Calculated properties

At the r2SCAN ΔSCF on r2SCAN+rVV10 geometries level, a C atom (in a molecule with no bond to the surface; bonded to 2 H, O and C; one of 3 alike) of intact adsorbed (3-aminopropyl)triethoxysilane on amorphous SiO₂ bearing 4.1 silicon-bound CH₃ groups per square nanometer (adsorbed at an areal density of 0.69/nm²) (remark: its lab check passed, but had no case like this; one small patch, and a learned potential made the glass) shows a core-level C 1s binding energy (from the vacuum level of the adsorbate-free surface, calibrated to one measured line) of 291.58 eV.
According to PBEsol ΔSCF on r2SCAN+rVV10 geometries, a C atom (in C2H4; bonded to 2 H and C, and to 2 Ru of the surface; one of 2 alike) of the adsorbed product of the step Et* → CH2=CH2* + H* (earlier: Et is adsorbed alone) on bare Ru(0001) slab (adsorbed at an areal density of 0.99/nm²) (remark: the product may have lower forms) has a core-level C 1s binding energy (from the Fermi level, calibrated to one measured line) of 284.42 eV.
According to r2SCAN ΔSCF on r2SCAN+rVV10 geometries, a C atom (bonded to 3 H and C; one of 4 alike) of intact adsorbed Si(OEt)4 on (1̄11)-oriented monoclinic HfO₂ after surface hydroxylation (2.3 × 10¹⁴ terminal and 2.3 × 10¹⁴ bridging OH groups/cm²) (adsorbed at an areal density of 0.76/nm²) (remark: its lab check passed, but had no case like this) has a core-level C 1s binding energy (from the vacuum level of the adsorbate-free surface, calibrated to one measured line) of 289.73 eV.
According to RPBE ΔSCF on r2SCAN+rVV10 geometries, a C atom (bonded to 3 H and C; one of 3 alike) of intact adsorbed AlEt3 on bare Mo(110) slab (adsorbed at an areal density of 0.89/nm²) (remark: its lab check passed, but had no case like this; at best metastable, as a reacted form is lower) has a core-level C 1s binding energy (from the Fermi level, calibrated to one measured line) of 284.61 eV.